Computed values

We ran ωB97X-D3(BJ) on InF$_3$ + CH$_3$SH → In(CH$_3$S)F$_2$ + HF (gas-phase protonolysis) and found that its R_In–F (reacting bond in reactant 1) is 1.92 angstrom, its Mayer bond order of the reacting In-F bond in the first reactant is 0.91, its Hirshfeld partial charge on the In atom of the first reactant is 0.99 e, its separation between the H and S atoms of the second reactant's reacting bond is 1.34 angstrom and its Mayer bond order in reactant 2 of the H–S bond involved in the reaction is 0.98.